Calculated properties

## ErAu2 on ZnO(000-1)
DFT-r2SCAN results
γ$_{int}$: -1.75 J/m^2